Simulation summary

LiYI3 in P6_322 | r²SCAN+rVV10, from the optical spectrum | plasma energy of the free electrons: 2.32 eV